Task: estimate the DD-RSH-CAM result for a nitrogen atom occupying an oxygen lattice site in cubic La₂O₃ in Ia-3, no. 206 (remark: r2SCAN misplaces the host's 4f levels; the host's gap may be too wide; this method missed its lab check).
Answer: transition level above valence band (+2/0) 2.83 eV, transition level below conduction band (+2/0) 3.39 eV, transition level above valence band (0/-1) 3.31 eV and transition level below conduction band (0/-1) 2.90 eV